DFT results

- AsS3 in R32: G₀W₀@r²SCAN (with r²SCAN's spin-orbit coupling added) computed smallest direct gap from G0W0 with spin-orbit coupling 3.73 eV, computed G₀W₀+SOC gap difference Eg(direct) − Eg(fundamental) 0.00 eV
- (100) NaAg3HfTe4 surface in P-43m, No. 215: r2SCAN surface energy σ 0.28 J m⁻²
- Cs4MgCd5Te2S6 in P21, No. 4: HSE06 computed smallest direct band-gap energy Eg,dir 2.98 eV, computed fundamental gap including spin–orbit effects 2.86 eV
- CuZn14Al9V8N32 in P1, No. 1: r2SCAN crystal density 4.84 g/cm³, energy above the convex hull of competing phases 20 meV per atom, atomization energy per atom 4.74 eV per atom
- KLiBaGeO4 in I-4, No. 82: HSE06 magnetic moment per atom 0.00 μ_B/atom
- In2Ti8N9 in R-3m, No. 166: r2SCAN magnetic moment per atom 0.00 μ_B/atom
- Ba4RuZn in R-3m: r2SCAN crystal density 5.00 g/cm³, atomization energy per atom 2.51 eV per atom, total density of states (TDOS) at EF 0.51 per eV per atom
- RbHf3NbN5 in R3m: r2SCAN crystal density 10.04 g/cm³, energy above the convex hull of competing phases 102 meV per atom, atomization energy per atom 6.50 eV per atom, total density of states (TDOS) at EF 0.31 per eV per atom
- Hf9ZrInGa3C6Sb in P3m1, No. 156: r2SCAN crystal density 10.73 g/cm³, energy above the convex hull of competing phases 49 meV per atom
- K3Na2In4I9 in I4/mmm, No. 139, V(In): the study of a defect (r²SCAN+rVV10, against HSE06's band edges, with one trapped carrier's self-interaction removed) formation energy of the defect with the Fermi level at mid-gap, under growth conditions that favour it -0.35 eV
- AlTi2O5 in Cmcm, No. 63: r2SCAN volume 10.8 Å^3/atom
- Na2BaPb2TeSe3 in R3m: r²SCAN+rVV10 computed smallest direct band-gap energy Eg,dir 1.65 eV
- La4O5Te in I-4m2: r2SCAN crystal density 6.18 g/cm³, energy above the convex hull of competing phases 67 meV per atom, atomization energy per atom 6.64 eV per atom
- MgCuP in Pnma, No. 62: r²SCAN+rVV10, with faces that a learned potential relaxed and DFT didn't E_form of a 5 nm particle from MLFF-relaxed slabs not re-relaxed in DFT -0.396 eV per atom
- (20-21) ScGa2Al surface in P-3m1, No. 164: r2SCAN work function φ 4.28 eV
- TlSi9 in R-3m, No. 166: r²SCAN+rVV10 crystal density 3.58 g/cm³, energy above the convex hull of competing phases 51 meV per atom, atomization energy per atom 4.52 eV per atom, total density of states (TDOS) at EF 0.06 per eV per atom